DFT results

When V2WO8 (space group Pmmn) is calculated with r²SCAN+U, the magnetic moment is 0.0 μB/atom.
We ran DFT (PBEsol) on Ga<sub>2</sub>OF<sub>4</sub> (space group Cc, no. 9) and found that its G-modulus is 53 GPa and its elastic modulus (E) is 135 GPa.